Calculated properties

Calculations on the (110) surface of Hf$_2$Pd (I4/mmm, #139) (4.6 Å film) with PBEsol yield a theoretical band gap of 0.00 eV.
With AM05, we obtain for a neutral vacant Cr site (Va$_\text{Cr}$) in TaMo$_2$CrN$_4$ (P$\bar{6}$m2, #187) (32-atom cell, from the pure elements) (remark: doubtful: it includes the strain energy of another functional's geometry) a formation energy of 2.19 eV.